When monoclinic C8H7NO2 (space group No. 4) is calculated with r2SCAN+D3(BJ), the softest optical mode frequency at q = 0 (negative if unstable) is 39.97 cm⁻¹.
When rhombohedral Hg3PbSTe3 (space group No. 160) is calculated with SevenNet-0 (machine-learned potential), the softest optical mode frequency at q = 0 (negative if unstable) is 11.08 cm⁻¹.
We ran PET-OMat-S (machine-learned potential) on tetragonal Al3Cu2Ni2 (space group No. 107) and found that its softest optical mode frequency at q = 0 (negative if unstable) is 113.7 cm⁻¹.
When tetragonal Pt2TiZrSi2 (space group No. 115) is calculated with N12, the softest optical mode frequency at q = 0 (negative if unstable) is 100.6 cm⁻¹.
We ran DFT (LDA) on beta-brass (ZnCu) (+0.75% equibiaxial strain in (111)) and found that its softest optical mode frequency at q = 0 (negative if unstable) is 228.3 cm⁻¹.
We ran PET-OMAD-S (machine-learned potential) on trigonal Y4In3BN8 (space group No. 156) and found that its softest optical mode frequency at q = 0 (negative if unstable) is -358.8 cm⁻¹.
We ran PET-OMat-S (machine-learned potential) on rhombohedral CuV3Zr2 (space group No. 166) and found that its softest optical mode frequency at q = 0 (negative if unstable) is 142.1 cm⁻¹.
We ran MACE-MPA-0 (machine-learned potential) on orthorhombic VZrHf2N4 (space group No. 47) and found that its softest optical mode frequency at q = 0 (negative if unstable) is 71.67 cm⁻¹.
We ran DFT-HSE06 on tetragonal WV3C4 (space group No. 123) and found that its softest optical mode frequency at q = 0 (negative if unstable) is 139.7 cm⁻¹.
When KGaOS (space group Pmm2) is calculated with SevenNet-0 (machine-learned potential), the softest optical mode frequency at q = 0 (negative if unstable) is 60.17 cm⁻¹.
When rhombohedral Nb3Al4C6 (space group No. 166) is calculated with SevenNet-l3i5 (machine-learned potential), the softest optical mode frequency at q = 0 (negative if unstable) is 84.67 cm⁻¹.
When monoclinic Ta2SnSe4 (space group No. 12) is calculated with PET-OMat-S (machine-learned potential), the softest optical mode frequency at q = 0 (negative if unstable) is 49.41 cm⁻¹.
When tetragonal Pb2Ru2LaSr (space group No. 99) is calculated with DFT-PBEsol, the softest optical mode frequency at q = 0 (negative if unstable) is 58.39 cm⁻¹.
We ran MACE-MPA-0 (machine-learned potential) on tetragonal In2Ca3O6 (space group No. 139) and found that its softest optical mode frequency at q = 0 (negative if unstable) is -155.9 cm⁻¹.
When tetragonal Ni4Zr3 (space group No. 139) is calculated with DFT-PBEsol, the softest optical mode frequency at q = 0 (negative if unstable) is 66.31 cm⁻¹.
We ran SevenNet-l3i5 (machine-learned potential) on rhombohedral Pb2CuLiCl6 (space group No. 146) and found that its softest optical mode frequency at q = 0 (negative if unstable) is 36.49 cm⁻¹.
When orthorhombic AuS2Cl (space group No. 20) is calculated with PET-OMat-S+D3(BJ) (machine-learned potential), the softest optical mode frequency at q = 0 (negative if unstable) is 52.72 cm⁻¹.
When hexagonal Ga2La (space group No. 191) (-2.4% equibiaxial strain in (11-20)) is calculated with DFT-PBEsol, the softest optical mode frequency at q = 0 (negative if unstable) is 55.74 cm⁻¹.
We ran PET-MAD-S 1.6+D3(BJ) (machine-learned potential) on CBrN (space group I4mm) and found that its softest optical mode frequency at q = 0 (negative if unstable) is 120.7 cm⁻¹.
When hexagonal Cd2Rh3Ba (space group No. 191) is calculated with PET-OMAD-S (machine-learned potential), the softest optical mode frequency at q = 0 (negative if unstable) is -56.51 cm⁻¹.
When orthorhombic C5H10CdN4O4S2 (space group No. 19) (under 4 GPa) is calculated with rVV10, the softest optical mode frequency at q = 0 (negative if unstable) is 39.93 cm⁻¹.
We ran DFT-PBEsol on C4H14Br2CoN2O6 (space group P21/c) (on the lattice of C4H14Cl2CoN2O6) and found that its softest optical mode frequency at q = 0 (negative if unstable) is 37.85 cm⁻¹.
When AgHg2GaS4 (space group I-42m) is calculated with DFT (LDA), the softest optical mode frequency at q = 0 (negative if unstable) is 18.74 cm⁻¹.
When tetragonal W2Nb3 (space group No. 139) is calculated with PET-MAD-S 1.6 (machine-learned potential), the softest optical mode frequency at q = 0 (negative if unstable) is 79.63 cm⁻¹.
We ran SevenNet-l3i5 (machine-learned potential) on Ni2CoAl5 (space group Imm2) and found that its softest optical mode frequency at q = 0 (negative if unstable) is 55.33 cm⁻¹.
We ran DFT-PBEsol on tetragonal Al6CrTa (space group No. 123) and found that its softest optical mode frequency at q = 0 (negative if unstable) is 135.5 cm⁻¹.
We ran MACE-MPA-0 (machine-learned potential) on rhombohedral Ir4MoTi3 (space group No. 166) and found that its softest optical mode frequency at q = 0 (negative if unstable) is 56.56 cm⁻¹.
When tetragonal IrNbGe (space group No. 111) is calculated with DFT-PBEsol, the softest optical mode frequency at q = 0 (negative if unstable) is 92.10 cm⁻¹.
When monoclinic Ni2Pt2GeSi3 (space group No. 6) is calculated with MACE-MPA-0 (machine-learned potential), the softest optical mode frequency at q = 0 (negative if unstable) is 63.30 cm⁻¹.
We ran PET-OMat-S (machine-learned potential) on alpha-titanium and found that its softest optical mode frequency at q = 0 (negative if unstable) is 154.5 cm⁻¹.
We ran DFT-PBEsol on triclinic AlPS2Se2 (space group No. 1) and found that its softest optical mode frequency at q = 0 (negative if unstable) is 69.70 cm⁻¹, its ⟨ε∞⟩ is 6.332 and its long-wavelength refractive index n∞ averaged over polarisation directions is 2.516.
We ran DFT-PBEsol on hexagonal Bi2ZnHf6 (space group No. 189) and found that its softest optical mode frequency at q = 0 (negative if unstable) is 70.51 cm⁻¹.